Simulation summary

r2SCAN gives the (10-1) surface of Yb4ZrN4 (P2/m) a surface energy per unit area of 1.4 J/m².